We ran r2SCAN+rVV10 with HSE06 band edges on an arsenic interstitial defect (Asᵢ) in aluminum antimonide (AlSb) (remark: a lower state may be missing; spin-orbit coupling matters here, and is left out; a charge may not be stable) and found that its transition level above valence band (+1/0) is 0.66 eV, its transition level below conduction band (+1/0) is 1.09 eV, its transition level above valence band (0/-1) is 0.78 eV and its transition level below conduction band (0/-1) is 0.98 eV. We ran DD-RSH-CAM on arsenic at the oxygen position (As_O) in monoclinic HfO₂ (on the 4e site with 3 Hf + 1 O neighbours at a mean 2.19 Å) (remark: this method missed its lab check) and found that its transition level above valence band (+3/+1) is 3.43 eV, its transition level below conduction band (+3/+1) is 3.35 eV, its transition level above valence band (+1/-1) is 4.26 eV and its transition level below conduction band (+1/-1) is 2.52 eV. When S on Si's site in zinc-blende SiGe (space group F-43m) (an ordered alloy, net spin 0 μB at charge +2 and 1 μB at charge +1) is calculated with HISS (remark: this method missed its lab check), the transition level above valence band (+2/+1) is 0.65 eV and the transition level below conduction band (+2/+1) is 0.70 eV. When interstitial H inside the layer in free-standing monolayer 2H-WS2 is calculated with rev-vdW-DF2 (remark: the same atoms are lower as another defect; such values missed their lab check), the transition level above valence band (+1/0) is 1.25 eV, the transition level below conduction band (+1/0) is 0.61 eV and the transition level relative to the vacuum level (+1/0) is -4.68 eV. We ran r2SCAN with HSE06 band edges on nitrogen at the oxygen position (N_O) in monoclinic ZrO₂ (space group P2₁/c, monoclinic) (on the 4e site with 3 Zr + 1 O neighbours at a mean 2.21 Å) (remark: the host's gap may be too narrow; this method missed its lab check) and found that its transition level above valence band (+2/0) is 1.75 eV, its transition level below conduction band (+2/0) is 3.46 eV, its transition level above valence band (0/-1) is 2.04 eV and its transition level below conduction band (0/-1) is 3.16 eV. We ran HSE06 hybrid DFT on gallium at the silicon position (Ga_Si) in 3C-SiC (space group F4̄3m, cubic) (remark: may be too deep; not converged with the cell's size; not checked against measurements) and found that its transition level above valence band (0/-1) is 0.41 eV and its transition level below conduction band (0/-1) is 1.82 eV. When SiC (3C, F-43m) is measured, the defect level above the valence band is 0.344 eV (for Ga, 300 K, acceptor) and the defect level above the valence band is 343 meV, or 0.343 eV (single crystal, for Ga, acceptor, cubic site, photoluminescence). When chromium at the magnesium position (Cr_Mg) in magnesium oxide (MgO) is calculated with r2SCAN with HSE06 band edges (remark: less sure for a partly filled d or f shell; a charge may not be stable; an unsure finite-size correction; the carriers may be the host's own; the host's gap may be too narrow; this method missed its lab check), the transition level above valence band (+3/+2) is 0.03 eV and the transition level below conduction band (+3/+2) is 6.51 eV. When sulfur at the oxygen position (S_O) in wurtzite BeO (space group P6₃mc, hexagonal) is calculated with G0W0@r2SCAN + r2SCAN relaxation energies (remark: the host's gap may be too narrow; not converged with the cell's size; not checked against measurements), the transition level above valence band (+2/+1) is 2.23 eV.